Simulation summary

Cs2GeTe4 (Pnma) was studied in GLLB-SC, where its theoretical GLLB-SC direct–fundamental gap difference equals 0.02 eV.